First-principles data

formula & symmetry & case & functional & result \\
\hline
MoSi$_4$C$_5$ & P3m1 & B-on-Si substitution (site 4 of 4), 1 of 16 replaced & WC & electronic density of states near the Fermi level (within about 0.4 eV) 0.198 states/eV per atom \\
NbW$_4$ & I4/mmm & (1 1 0) surface, 4.5 Å thin film & PET-OMAD-S (machine-learned potential) & E$_{surf}$ 3.12 J m⁻² \\